Relaxed structures from a DFT study of these cases:
- an O vacancy with added 2 H near the interface of Si4O5N2 on Si(001)
- an O vacancy near the interface of Si4O5N2 on Si(001)

They can include metastable forms and reference structures, such as a clean host or a free molecule. Learned potentials proposed many of the starting structures, and made any amorphous part.

A periodic cell (H8N22O53Si154), relaxed in r2SCAN:
237
Lattice="11.5491 0 0 0 11.5491 0 -0.5436 -0.5228 28.8671" pbc="T T T"
O 10.932 7.287 0.142
O 0.416 11.338 0.279
O 3.326 11.306 0.288
Si 10.321 11.411 0.491
Si 2.224 3.537 0.65
Si 9.321 3.82 0.563
O 5.19 5.998 0.581
Si 4.615 7.51 0.633
Si 4.969 11.224 0.596
Si 5.231 3.259 0.823
Si 9.482 7.439 0.986
Si 2.311 7.566 0.992
Si 1.871 11.333 1.095
Si 9.579 1.772 1.812
O 5.582 8.053 1.824
Si 9.567 9.568 1.948
Si 5.5 5.214 2.033
Si 1.818 5.508 2.01
Si 5.505 1.425 2.121
Si 1.858 1.803 2.22
Si 9.402 5.504 2.211
Si 5.55 9.645 2.272
Si 1.837 9.403 2.353
Si 7.597 1.699 3.26
Si 11.373 1.84 3.406
Si 11.424 5.544 3.418
Si 7.415 5.585 3.411
Si 7.63 9.636 3.381
Si 3.671 5.539 3.498
Si 11.358 9.436 3.498
Si 3.716 1.702 3.621
Si 3.702 9.546 3.724
Si 7.507 3.63 4.731
Si 7.51 7.592 4.698
Si 7.592 -0.086 4.816
Si 11.368 7.483 4.804
Si 11.377 11.427 4.777
Si 3.71 3.664 4.909
Si 11.392 3.686 4.853
Si 3.71 7.495 4.866
Si 3.65 11.426 5.043
Si 9.417 7.516 6.13
Si 1.756 3.664 6.236
Si 5.652 3.653 6.216
Si 9.425 3.682 6.158
Si 1.746 7.517 6.183
Si 5.649 7.538 6.181
Si 5.664 11.408 6.222
Si 9.487 11.423 6.187
Si 1.678 11.418 6.253
Si 9.422 5.613 7.536
Si 1.713 9.457 7.537
Si 9.448 9.461 7.508
Si 5.627 1.748 7.6
Si 1.728 1.763 7.618
Si 9.457 1.774 7.566
Si 1.749 5.611 7.578
Si 5.652 5.609 7.553
Si 5.621 9.463 7.553
Si 3.68 1.736 8.937
Si 7.541 1.743 8.948
Si 3.7 5.616 8.92
Si 7.537 5.616 8.95
Si 11.354 5.617 8.925
Si 3.651 9.477 8.876
Si 7.541 9.473 8.912
Si 11.357 9.47 8.904
Si 11.36 1.764 8.959
Si -0.184 -0.176 10.315
Si 7.524 -0.177 10.327
Si -0.187 3.682 10.294
Si 3.682 3.666 10.276
Si 7.522 3.669 10.282
Si -0.181 7.573 10.274
Si 3.658 7.579 10.262
Si 7.531 7.568 10.285
Si 3.658 11.357 10.3
Si 1.752 3.646 11.639
Si 9.432 3.642 11.633
Si 5.601 3.674 11.642
Si 5.582 7.644 11.618
Si 9.459 7.597 11.64
Si 1.748 -0.189 11.694
Si 5.569 -0.183 11.677
Si 9.451 -0.173 11.699
Si 1.737 7.546 11.657
Si 9.465 5.613 12.868
Si 5.539 5.686 12.866
Si 5.564 1.742 13.027
Si 1.718 5.575 12.965
Si 1.737 1.742 13.063
Si 9.434 1.751 13.064
Si 1.772 9.445 13.091
Si 5.622 9.499 13.132
Si 9.436 9.476 13.101
Si 7.509 5.785 14.085
Si -0.238 5.444 14.289
Si 3.661 5.657 14.284
Si -0.192 1.694 14.445
Si 7.476 1.712 14.4
Si 3.667 1.81 14.439
Si -0.175 9.382 14.44
Si 3.692 9.468 14.513
Si 7.555 9.578 14.564
Si 7.321 3.854 15.299
Si -0.171 7.341 15.627
Si 3.608 3.811 15.746
Si 7.561 7.513 15.693
Si -0.194 -0.253 15.816
Si 3.729 -0.099 15.823
Si -0.278 3.595 15.843
Si 3.676 7.47 15.81
Si 7.621 -0.037 16.078
Si 9.051 3.799 16.777
Si 5.614 4.484 16.802
Si 5.672 6.862 16.927
Si 1.737 0.174 17.027
H 1.713 1.673 17.027
Si 1.681 6.876 16.964
Si 9.495 6.965 16.967
Si 1.695 4.368 17.062
Si 5.576 -0.012 17.323
Si 9.678 -0.121 17.497
N 9.254 5.311 17.538
O 8.27 2.679 17.765
O 5.362 10.163 18.241
O 6.031 3.971 18.334
O 1.419 7.823 18.29
N 5.633 1.371 18.444
O 9.536 10.099 18.426
O 5.863 7.244 18.505
O 10.213 1.041 18.56
Si 6.88 2.617 18.617
O 1.953 3.709 18.551
N 9.666 7.458 18.613
Si 9.25 5.826 19.193
Si 1.826 -0.032 19.365
H 0.105 5.719 19.371
Si 9.323 8.864 19.474
N 3.538 -0.049 19.628
O 3.443 8.737 19.599
Si 4.433 10.015 19.584
Si 1.852 8.412 19.73
Si 4.527 1.363 19.804
Si 6.741 7.248 19.88
Si 10.851 1.307 20.047
N 1.026 1.499 19.954
Si 1.905 3.052 20.037
N 7.691 8.738 19.999
O 7.386 2.376 20.125
N 7.768 5.913 20.068
N 1.167 10.01 20.057
N 3.469 2.562 20.581
Si 0.543 5.785 20.766
O 1.489 7.195 20.801
O 10.319 9.034 20.809
O 7.584 -0.225 20.87
O 10.136 2.498 20.879
O 5.393 9.869 20.875
O 10.601 0.001 20.958
O 1.335 4.306 20.986
H 5.754 7.32 20.96
Si 7.005 9.828 21.101
Si -0.126 10.184 21.182
Si 7.044 1.258 21.267
N 5.362 1.215 21.36
Si 9.002 5.65 21.393
N 10.846 5.92 21.961
H 2.884 0.577 22.105
Si 3.873 1.658 22.079
Si 9.258 2.748 22.238
O 8.681 4.239 22.173
O 7.984 1.755 22.489
O 8.317 6.778 22.465
O 7.332 9.306 22.62
O 0.551 10.352 22.671
Si 7.349 7.801 23.236
O 5.76 7.361 23.349
O 10.201 2.503 23.542
Si 10.877 6.244 23.589
O 3.954 2.081 23.661
H 1.655 5.501 23.68
O 10.883 7.786 24.046
H 0.598 4.349 24.123
Si 1.038 10.904 24.133
H 7.098 4.426 24.26
N 0.854 5.328 24.291
O 3.304 8.068 24.276
O 2.548 -0.064 24.362
O 9.733 5.535 24.477
O 0.086 0.578 24.587
Si 4.796 7.487 24.636
Si 3.611 1.046 24.907
Si 10.51 1.686 24.897
N 7.921 7.743 24.872
N 7.156 4.94 25.13
N 0.938 9.501 25.117
O 4.637 6.004 25.332
Si 8.426 6.081 25.286
Si 10.964 8.775 25.342
O 4.944 0.274 25.411
O 9.851 9.934 25.44
Si 2.267 8.513 25.47
O 9.25 0.94 25.589
N 5.442 8.594 25.782
O 11.059 2.81 25.929
Si 1.378 5.531 26.049
Si 7.126 8.822 25.979
N 7.316 10.551 25.991
O 3.05 1.946 26.136
Si 5.776 5.124 26.131
O 1.825 7.056 26.061
Si 8.936 11.032 26.23
O 2.516 4.466 26.41
Si 5.968 -0.096 26.634
O 3.025 9.321 26.625
O 10.929 7.897 26.696
N 5.134 3.657 26.777
N 8.896 6.137 26.92
Si 3.449 3.264 27.023
N 0.017 5.237 27.005
Si 4.525 9.06 27.145
O 6.524 1.28 27.293
Si -0.373 3.582 27.342
O 6.325 6.017 27.382
Si 10.469 6.511 27.409
O 7.504 8.369 27.504
O 9.244 11.032 27.825
Si 6.111 2.735 27.919
Si 7.65 6.786 27.92
N 5.14 10.508 27.856
O 0.762 2.818 28.179
O 4.433 7.845 28.19
O 9.908 3.546 28.297
O 7.459 3.439 28.466
H 1.252 7.273 28.495
N 3.223 2.972 28.729

A periodic cell (H8N22O53Si154, charge +2), relaxed in r2SCAN:
237
Lattice="11.5491 0 0 0 11.5491 0 -0.5436 -0.5228 28.8671" pbc="T T T"
O 10.89 7.322 0.198
O 0.388 11.346 0.336
O 3.304 11.326 0.361
Si 10.29 11.426 0.505
Si 9.283 3.839 0.576
O 5.134 6.013 0.602
Si 4.573 7.532 0.647
Si 4.952 11.258 0.619
Si 2.19 3.535 0.655
Si 5.191 3.259 0.826
Si 9.44 7.457 1.019
Si 2.271 7.58 1.019
Si 1.841 11.346 1.135
Si 9.552 1.79 1.837
O 5.563 8.07 1.831
Si 5.467 5.224 2.038
Si 1.794 5.515 2.035
Si 9.532 9.585 1.981
Si 5.497 1.45 2.16
Si 9.379 5.516 2.239
Si 1.83 1.824 2.264
Si 5.534 9.653 2.297
Si 1.811 9.402 2.397
Si 7.587 1.712 3.283
Si 11.346 1.856 3.425
Si 11.403 5.549 3.428
Si 7.388 5.59 3.418
Si 7.609 9.654 3.41
Si 3.647 5.54 3.508
Si 11.327 9.46 3.517
Si 3.701 1.712 3.637
Si 3.681 9.553 3.745
Si 7.498 3.646 4.746
Si 7.5 7.6 4.707
Si 7.585 -0.072 4.841
Si 11.364 7.493 4.814
Si 11.366 11.441 4.801
Si 3.701 3.675 4.929
Si 11.379 3.703 4.874
Si 3.705 7.494 4.88
Si 3.649 11.429 5.065
Si 9.411 7.529 6.129
Si 9.479 -0.11 6.203
Si 1.75 3.675 6.241
Si 5.647 3.663 6.22
Si 9.418 3.696 6.167
Si 1.741 7.53 6.184
Si 5.646 7.548 6.184
Si 5.662 11.422 6.233
Si 1.671 11.431 6.262
Si 5.65 5.62 7.55
Si 9.431 5.626 7.534
Si 1.726 9.466 7.539
Si 9.457 9.47 7.506
Si 1.736 1.777 7.62
Si 5.63 1.764 7.6
Si 9.466 1.792 7.573
Si 1.754 5.622 7.576
Si 5.627 9.473 7.552
Si 3.69 1.749 8.927
Si 7.548 1.753 8.935
Si 3.707 5.631 8.911
Si 7.544 5.63 8.934
Si 11.363 5.632 8.917
Si 3.664 9.49 8.871
Si 7.551 9.486 8.899
Si 11.366 9.482 8.896
Si 11.373 1.775 8.957
Si 3.677 7.589 10.247
Si -0.156 -0.167 10.3
Si 3.677 -0.172 10.282
Si 7.542 -0.163 10.303
Si -0.158 3.697 10.282
Si 3.699 3.679 10.256
Si 7.537 3.68 10.254
Si -0.156 7.582 10.26
Si 7.549 7.578 10.26
Si 9.449 3.64 11.598
Si 1.784 3.659 11.627
Si 5.623 3.686 11.614
Si 1.763 7.562 11.643
Si 9.476 7.607 11.611
Si 5.608 7.662 11.593
Si 1.776 -0.176 11.68
Si 5.59 -0.165 11.652
Si 9.471 -0.16 11.664
Si 9.496 5.611 12.813
Si 5.574 5.698 12.823
Si 1.778 5.592 12.941
Si 1.764 1.753 13.041
Si 5.59 1.76 12.996
Si 9.463 1.755 13.03
Si 1.824 9.457 13.069
Si 5.643 9.52 13.093
Si 9.464 9.492 13.054
Si 7.547 5.784 14.047
Si -0.201 5.426 14.221
Si 3.731 5.683 14.273
Si -0.17 1.697 14.426
Si 7.508 1.716 14.371
Si 3.696 1.813 14.413
Si -0.143 9.414 14.382
Si 3.742 9.465 14.506
Si 7.58 9.618 14.51
Si 7.342 3.853 15.261
Si -0.107 7.348 15.489
Si 7.582 7.554 15.607
Si 3.649 3.819 15.697
Si -0.167 -0.249 15.79
Si 3.763 -0.097 15.79
Si -0.238 3.61 15.804
Si 3.792 7.476 15.834
Si 7.643 -0.023 16.046
Si 9.081 3.842 16.735
Si 5.65 4.451 16.789
Si 9.546 7.06 16.813
Si 1.726 6.923 16.862
Si 1.771 0.177 16.989
H 1.734 1.674 16.955
Si 1.746 4.381 17.019
Si 5.821 6.804 16.956
Si 5.597 -0.031 17.302
N 9.296 5.404 17.406
Si 9.704 -0.083 17.48
O 8.319 2.744 17.754
O 1.413 8.027 18.043
O 5.382 10.117 18.182
O 6.071 3.955 18.326
N 5.662 1.352 18.411
O 2.069 3.644 18.448
O 9.525 10.158 18.421
O 10.227 1.079 18.534
O 6.307 6.961 18.516
N 9.864 7.564 18.461
Si 6.92 2.593 18.598
Si 9.703 5.927 18.981
Si 1.857 -0.032 19.324
Si 9.438 8.893 19.439
H 10.911 5.237 19.474
O 3.415 8.692 19.509
Si 4.442 9.949 19.527
N 3.574 -0.091 19.585
Si 1.793 8.448 19.556
Si 4.548 1.335 19.781
N 1.043 1.486 19.893
Si 1.923 3.024 19.95
Si 7.153 7.057 19.907
Si 10.869 1.313 20.032
N 7.836 8.652 20.01
N 1.176 10.032 19.999
O 7.422 2.314 20.096
N 8.486 5.907 20.15
O 1.256 7.157 20.416
N 3.474 2.531 20.55
O 1.2 4.28 20.745
O 7.568 -0.301 20.809
O 10.402 9.029 20.78
O 5.433 9.695 20.778
O 10.622 0.001 20.933
O 10.149 2.498 20.873
H 6.15 6.851 20.952
Si 7.037 9.738 21.06
Si 7.058 1.19 21.235
Si -0.074 10.203 21.179
N 5.372 1.176 21.331
Si 0.876 5.809 21.315
Si 9.082 5.659 21.748
H 2.899 0.525 22.071
Si 3.876 1.618 22.062
N 10.823 5.891 22.069
O 8.695 4.171 22.241
Si 9.282 2.672 22.26
H 1.885 5.973 22.359
O 8.005 1.673 22.451
O 8.149 6.703 22.575
O 7.317 9.258 22.597
O 0.588 10.36 22.661
Si 7.245 7.808 23.324
O 5.654 7.414 23.381
O 3.949 2.046 23.637
O 10.207 2.419 23.551
H 1.527 5.206 23.806
Si 10.947 6.152 23.792
O 10.749 7.748 24.096
Si 1.023 10.875 24.166
O 2.528 -0.075 24.376
H 7.079 4.362 24.376
O 3.215 8.061 24.361
N 0.794 5.42 24.467
O 9.638 5.512 24.512
O 0.062 0.529 24.642
Si 4.709 7.503 24.695
Si 3.58 1.049 24.91
Si 10.506 1.662 24.939
N 7.831 7.746 24.939
N 0.878 9.464 25.131
N 7.103 4.946 25.2
Si 8.371 6.084 25.347
O 4.916 0.296 25.439
O 4.593 6.02 25.385
Si 10.899 8.751 25.363
O 9.789 9.914 25.469
O 9.216 0.93 25.604
Si 2.196 8.492 25.574
N 5.375 8.621 25.827
O 11.008 2.781 25.986
Si 7.057 8.836 26.043
N 7.272 10.559 26.034
O 3.018 1.969 26.124
Si 1.332 5.566 26.08
Si 5.721 5.144 26.183
Si 8.9 11.03 26.247
O 1.849 7.085 26.311
O 2.476 4.498 26.503
Si 5.938 -0.069 26.657
O 10.887 7.902 26.741
O 2.959 9.408 26.659
N 5.09 3.669 26.815
Si 3.398 3.28 27.026
N 8.849 6.16 26.98
N -0.016 5.253 27.099
Si 4.45 9.112 27.17
O 6.51 1.3 27.321
Si -0.412 3.598 27.361
O 6.267 6.04 27.44
Si 10.436 6.518 27.462
O 7.435 8.392 27.571
Si 6.076 2.749 27.932
N 5.099 10.549 27.89
O 9.218 11.036 27.851
Si 7.597 6.806 27.964
O 0.699 2.808 28.227
O 4.362 7.908 28.233
O 9.861 3.543 28.321
O 7.4 3.466 28.524
H 1.18 7.322 28.55
N 3.184 2.945 28.749

A periodic cell (H8N22O53Si154), relaxed in r2SCAN:
237
Lattice="11.5491 0 0 0 11.5491 0 -0.5436 -0.5228 28.8671" pbc="T T T"
O 10.896 7.315 0.194
O 0.398 11.338 0.305
O 3.309 11.312 0.327
Si 10.303 11.412 0.509
Si 9.293 3.825 0.583
O 5.139 6.007 0.588
Si 4.571 7.523 0.647
Si 4.953 11.24 0.626
Si 2.198 3.531 0.666
Si 5.199 3.255 0.84
Si 9.449 7.45 1.03
Si 2.274 7.573 1.025
Si 1.851 11.336 1.122
Si 9.563 1.776 1.825
O 5.564 8.057 1.827
Si 5.471 5.22 2.032
Si 1.799 5.507 2.023
Si 9.55 9.58 1.976
Si 5.496 1.433 2.147
Si 1.842 1.806 2.243
Si 9.385 5.504 2.233
Si 5.54 9.646 2.281
Si 1.823 9.409 2.382
Si 7.59 1.702 3.273
Si 11.359 1.844 3.418
Si 11.412 5.545 3.428
Si 7.392 5.586 3.413
Si 7.616 9.641 3.396
Si 3.655 5.544 3.505
Si 11.344 9.443 3.516
Si 3.705 1.706 3.635
Si 3.697 9.551 3.736
Si 7.503 3.634 4.734
Si 7.505 7.593 4.7
Si 7.589 -0.082 4.826
Si 11.366 7.484 4.81
Si 11.373 11.434 4.785
Si 3.709 3.671 4.913
Si 11.388 3.69 4.859
Si 3.707 7.498 4.869
Si 3.651 11.429 5.053
Si 9.417 7.517 6.129
Si 1.757 3.668 6.234
Si 5.653 3.656 6.213
Si 9.424 3.686 6.158
Si 1.746 7.52 6.182
Si 5.65 7.54 6.179
Si 5.665 11.411 6.223
Si 9.489 11.427 6.191
Si 1.678 11.42 6.253
Si 5.661 5.612 7.545
Si 9.433 5.615 7.532
Si 1.723 9.46 7.531
Si 5.63 9.465 7.546
Si 9.46 9.463 7.501
Si 1.739 1.767 7.61
Si 5.638 1.752 7.59
Si 9.47 1.779 7.563
Si 1.759 5.614 7.573
Si 3.696 1.74 8.919
Si 7.552 1.745 8.931
Si 3.714 5.619 8.909
Si 7.549 5.617 8.938
Si 11.368 5.619 8.917
Si 3.664 9.481 8.864
Si 7.555 9.476 8.897
Si 11.371 9.471 8.896
Si 11.379 1.767 8.952
Si 3.68 7.582 10.245
Si -0.157 -0.175 10.302
Si 3.679 -0.183 10.277
Si 7.544 -0.173 10.305
Si -0.157 3.684 10.285
Si 3.707 3.666 10.255
Si 7.542 3.667 10.258
Si -0.156 7.574 10.262
Si 7.554 7.571 10.264
Si 5.59 -0.173 11.649
Si 1.79 3.647 11.623
Si 9.452 3.631 11.603
Si 5.628 3.675 11.617
Si 1.766 7.548 11.641
Si 9.48 7.595 11.616
Si 5.61 7.652 11.591
Si 1.782 -0.185 11.676
Si 9.473 -0.168 11.67
Si 9.497 5.6 12.824
Si 5.583 5.69 12.827
Si 1.78 5.577 12.946
Si 1.766 1.743 13.045
Si 5.592 1.746 13
Si 9.463 1.748 13.04
Si 1.824 9.448 13.067
Si 5.646 9.51 13.095
Si 9.465 9.482 13.061
Si 7.549 5.775 14.049
Si -0.197 5.415 14.22
Si 3.737 5.67 14.268
Si -0.166 1.69 14.425
Si 7.506 1.709 14.371
Si 3.701 1.804 14.411
Si -0.137 9.403 14.38
Si 3.744 9.452 14.503
Si 7.581 9.607 14.512
Si 7.351 3.846 15.271
Si -0.108 7.338 15.491
Si 7.586 7.543 15.616
Si 3.651 3.811 15.701
Si -0.168 -0.258 15.793
Si 3.767 -0.107 15.789
Si -0.241 3.599 15.813
Si 3.793 7.461 15.832
Si 7.646 -0.033 16.049
Si 9.088 3.834 16.733
Si 5.651 4.439 16.788
Si 9.549 7.054 16.808
Si 1.73 6.908 16.854
Si 1.774 0.166 16.981
H 1.744 1.664 16.97
Si 1.744 4.371 17.012
Si 5.821 6.789 16.952
Si 5.602 -0.043 17.294
N 9.303 5.397 17.414
Si 9.702 -0.092 17.47
O 8.326 2.739 17.767
O 1.422 8.013 18.045
O 5.386 10.109 18.189
O 6.067 3.945 18.335
N 5.668 1.34 18.416
O 9.527 10.156 18.431
O 10.229 1.066 18.537
O 2.072 3.642 18.453
O 6.301 6.953 18.522
N 9.871 7.558 18.465
Si 6.923 2.587 18.595
Si 9.709 5.922 18.978
Si 1.859 -0.042 19.312
Si 9.443 8.886 19.436
H 10.914 5.237 19.491
O 3.418 8.684 19.522
Si 4.445 9.942 19.529
N 3.575 -0.1 19.593
Si 1.796 8.439 19.552
Si 4.551 1.324 19.777
N 1.046 1.477 19.895
Si 1.925 3.015 19.945
Si 7.156 7.048 19.902
Si 10.872 1.303 20.028
N 7.84 8.644 20.011
N 1.178 10.023 19.996
O 7.42 2.308 20.1
N 8.492 5.9 20.151
O 1.259 7.15 20.421
N 3.477 2.522 20.55
O 7.571 -0.31 20.815
O 1.204 4.267 20.752
O 10.402 9.024 20.785
O 5.436 9.688 20.783
O 10.628 -0.004 20.939
O 10.153 2.487 20.875
H 6.162 6.843 20.955
Si 7.04 9.728 21.059
Si 7.059 1.182 21.233
Si -0.069 10.195 21.177
N 5.374 1.166 21.333
Si 0.877 5.799 21.312
Si 9.086 5.652 21.745
H 2.9 0.515 22.072
Si 3.876 1.608 22.059
N 10.827 5.882 22.07
O 8.7 4.162 22.241
Si 9.285 2.662 22.259
H 1.885 5.963 22.357
O 8.006 1.665 22.451
O 8.154 6.693 22.576
O 7.321 9.248 22.596
O 0.597 10.352 22.659
Si 7.249 7.798 23.325
O 5.659 7.403 23.38
O 3.95 2.039 23.633
O 10.207 2.409 23.552
H 1.535 5.217 23.801
Si 10.951 6.145 23.793
O 10.754 7.742 24.09
Si 1.03 10.867 24.166
O 2.533 -0.08 24.376
H 7.089 4.352 24.374
O 3.222 8.047 24.355
N 0.798 5.414 24.464
O 9.641 5.506 24.511
O 0.067 0.522 24.637
Si 4.717 7.492 24.697
Si 3.587 1.044 24.913
Si 10.51 1.653 24.943
N 7.837 7.739 24.938
N 0.885 9.454 25.125
N 7.109 4.938 25.197
O 4.924 0.288 25.431
O 4.602 6.007 25.38
Si 8.376 6.077 25.352
Si 10.905 8.743 25.361
O 9.796 9.907 25.463
O 9.222 0.916 25.601
Si 2.204 8.481 25.57
N 5.379 8.611 25.824
O 11.014 2.773 25.985
Si 7.06 8.828 26.044
N 7.276 10.551 26.027
O 3.026 1.966 26.121
Si 1.338 5.553 26.08
Si 5.729 5.131 26.188
O 1.855 7.074 26.301
Si 8.903 11.018 26.253
O 2.485 4.488 26.49
O 2.969 9.401 26.645
Si 5.94 -0.078 26.66
O 10.895 7.89 26.733
N 5.099 3.658 26.814
Si 3.405 3.274 27.04
N 8.857 6.155 26.978
N -0.012 5.242 27.092
Si 4.456 9.103 27.174
O 6.511 1.293 27.314
Si -0.401 3.586 27.367
O 6.28 6.036 27.431
Si 10.444 6.508 27.465
O 7.443 8.383 27.567
O 9.219 11.019 27.848
Si 6.081 2.74 27.945
N 5.106 10.537 27.884
Si 7.608 6.799 27.973
O 0.718 2.802 28.218
O 4.363 7.888 28.22
O 9.868 3.534 28.316
O 7.417 3.454 28.511
H 1.193 7.306 28.548
N 3.193 2.943 28.747

A periodic cell (H8N22O53Si154, charge +1, net moment 1 μB), relaxed in r2SCAN:
237
Lattice="11.5491 0 0 0 11.5491 0 -0.5436 -0.5228 28.8671" pbc="T T T"
O 10.889 7.328 0.186
O 3.3 11.322 0.311
O 0.391 11.353 0.29
Si 10.298 11.426 0.512
Si 9.278 3.83 0.575
O 5.143 6.011 0.582
Si 4.577 7.526 0.649
Si 4.941 11.249 0.628
Si 2.181 3.539 0.678
Si 5.181 3.261 0.846
Si 9.442 7.467 1.038
Si 2.278 7.576 1.016
Si 1.843 11.346 1.113
Si 9.553 1.787 1.824
O 5.574 8.067 1.816
Si 5.468 5.226 2.033
Si 1.794 5.516 2.026
Si 9.543 9.597 1.978
Si 5.485 1.439 2.147
Si 1.831 1.81 2.244
Si 9.387 5.511 2.223
Si 5.536 9.656 2.28
Si 1.813 9.417 2.368
Si 7.581 1.711 3.273
Si 11.348 1.853 3.419
Si 7.391 5.59 3.408
Si 11.407 5.555 3.429
Si 7.609 9.652 3.398
Si 3.652 5.553 3.505
Si 11.34 9.451 3.514
Si 3.695 1.714 3.636
Si 3.687 9.555 3.727
Si 7.498 3.643 4.734
Si 7.501 7.599 4.696
Si 7.582 -0.072 4.827
Si 11.359 7.494 4.81
Si 11.366 11.441 4.785
Si 3.702 3.679 4.914
Si 11.381 3.699 4.86
Si 3.7 7.507 4.868
Si 3.642 11.433 5.048
Si 9.41 7.525 6.129
Si 1.75 3.678 6.234
Si 5.647 3.666 6.213
Si 9.418 3.695 6.159
Si 1.74 7.528 6.182
Si 5.645 7.548 6.175
Si 5.657 11.419 6.221
Si 9.482 11.435 6.191
Si 1.671 11.428 6.252
Si 5.655 5.621 7.544
Si 9.426 5.624 7.533
Si 1.716 9.468 7.53
Si 5.625 9.472 7.544
Si 9.452 9.47 7.502
Si 1.733 1.776 7.609
Si 5.63 1.761 7.588
Si 9.463 1.787 7.564
Si 1.753 5.623 7.572
Si 3.689 1.75 8.918
Si 7.545 1.754 8.932
Si 3.707 5.629 8.908
Si 7.542 5.626 8.938
Si 11.362 5.628 8.916
Si 3.658 9.489 8.862
Si 7.547 9.484 8.898
Si 11.365 9.479 8.895
Si 11.373 1.775 8.951
Si 3.674 7.591 10.244
Si -0.164 -0.167 10.3
Si 3.673 -0.175 10.274
Si 7.537 -0.165 10.305
Si -0.164 3.693 10.283
Si 3.7 3.676 10.255
Si 7.534 3.677 10.26
Si -0.163 7.582 10.262
Si 7.545 7.579 10.266
Si 5.582 -0.166 11.648
Si 9.447 3.642 11.603
Si 1.783 3.656 11.622
Si 5.619 3.685 11.619
Si 1.761 7.557 11.641
Si 9.474 7.604 11.616
Si 5.601 7.659 11.594
Si 1.776 -0.176 11.672
Si 9.467 -0.16 11.668
Si 9.491 5.611 12.826
Si 5.569 5.699 12.834
Si 1.772 5.585 12.945
Si 1.763 1.752 13.04
Si 5.585 1.754 12.999
Si 9.457 1.758 13.037
Si 1.819 9.459 13.064
Si 5.638 9.518 13.097
Si 9.461 9.491 13.061
Si 7.541 5.782 14.047
Si -0.202 5.432 14.225
Si 3.72 5.675 14.278
Si -0.169 1.7 14.417
Si 7.501 1.719 14.367
Si 3.695 1.813 14.411
Si -0.139 9.415 14.379
Si 3.734 9.462 14.504
Si 7.576 9.615 14.509
Si 7.343 3.853 15.271
Si -0.107 7.357 15.502
Si 7.573 7.551 15.611
Si 3.643 3.812 15.713
Si -0.169 -0.244 15.79
Si 3.765 -0.097 15.791
Si -0.246 3.605 15.806
Si 3.766 7.474 15.838
Si 7.646 -0.022 16.044
Si 9.086 3.839 16.724
Si 5.645 4.449 16.79
Si 9.54 7.064 16.797
Si 5.796 6.803 16.934
Si 1.716 6.891 16.878
Si 1.772 0.18 16.983
H 1.747 1.678 16.996
Si 1.73 4.373 17.011
Si 5.607 -0.028 17.289
N 9.307 5.403 17.405
Si 9.7 -0.078 17.462
O 8.33 2.754 17.776
O 1.394 7.901 18.149
O 5.396 10.126 18.194
O 6.068 3.962 18.341
N 5.674 1.353 18.42
O 9.534 10.172 18.433
O 10.231 1.08 18.535
O 2.02 3.69 18.489
O 6.252 6.99 18.511
N 9.853 7.565 18.463
Si 6.926 2.605 18.598
Si 9.685 5.933 18.966
Si 1.863 -0.038 19.311
Si 9.436 8.898 19.426
H 10.888 5.265 19.52
O 3.431 8.694 19.518
Si 4.453 9.958 19.525
N 3.578 -0.089 19.597
Si 1.82 8.432 19.601
Si 4.556 1.334 19.772
N 1.048 1.484 19.909
Si 7.119 7.075 19.874
Si 10.873 1.311 20.02
Si 1.926 3.019 19.958
N 7.833 8.655 20.003
N 1.189 10.02 20.009
O 7.423 2.326 20.108
N 8.436 5.901 20.116
N 3.482 2.534 20.549
O 1.343 7.168 20.58
O 7.573 -0.299 20.801
O 1.229 4.272 20.834
O 10.399 9.027 20.781
O 5.433 9.702 20.789
O 10.624 0.004 20.933
O 10.16 2.5 20.878
H 6.144 6.875 20.948
Si 7.038 9.742 21.048
Si 7.059 1.188 21.226
Si -0.075 10.203 21.164
N 5.376 1.175 21.334
Si 0.848 5.797 21.357
Si 8.996 5.639 21.7
N 10.747 5.886 22.046
H 2.903 0.53 22.073
Si 3.88 1.621 22.052
Si 9.267 2.666 22.242
O 8.649 4.157 22.227
O 8.016 1.648 22.453
O 8.133 6.691 22.583
O 7.326 9.263 22.588
O 0.586 10.362 22.653
Si 7.238 7.82 23.314
O 5.654 7.415 23.373
O 3.941 2.067 23.627
O 10.198 2.479 23.554
H 1.509 5.418 23.716
Si 10.829 6.216 23.723
O 10.833 7.772 24.092
Si 1.023 10.909 24.138
H 0.457 4.305 24.328
O 3.231 8.098 24.313
O 2.526 -0.053 24.367
H 7.051 4.393 24.353
N 0.747 5.289 24.407
O 9.625 5.531 24.529
O 0.058 0.567 24.594
Si 4.715 7.52 24.687
Si 3.584 1.07 24.903
Si 10.499 1.682 24.928
N 7.838 7.766 24.926
N 0.881 9.513 25.125
N 7.078 4.966 25.185
O 4.913 0.31 25.43
O 4.57 6.038 25.379
Si 8.335 6.105 25.361
Si 10.913 8.795 25.379
O 9.791 9.941 25.448
Si 2.205 8.536 25.512
O 9.232 0.955 25.619
N 5.375 8.634 25.814
O -0.489 2.832 25.927
Si 7.056 8.857 26.037
N 7.271 10.579 26.018
O 3.004 1.991 26.106
Si 1.328 5.555 26.136
O 1.767 7.078 26.102
Si 5.701 5.154 26.187
Si 8.895 11.047 26.258
O 2.467 4.493 26.475
Si 5.927 -0.059 26.661
O 10.88 7.914 26.727
O 2.955 9.362 26.656
N 5.079 3.68 26.812
N 8.835 6.176 26.977
Si 3.4 3.273 27.051
N -0.047 5.253 27.067
Si 4.457 9.104 27.178
O 6.496 1.316 27.309
Si -0.423 3.584 27.365
O 6.268 6.061 27.418
Si 10.414 6.538 27.462
O 7.437 8.405 27.557
O 9.214 11.031 27.845
N 5.094 10.546 27.876
Si 6.062 2.758 27.953
Si 7.588 6.823 27.984
O 0.701 2.826 28.216
O 9.816 3.503 28.249
O 4.366 7.877 28.206
O 7.388 3.483 28.521
H 1.219 7.279 28.518
N 3.172 2.954 28.745
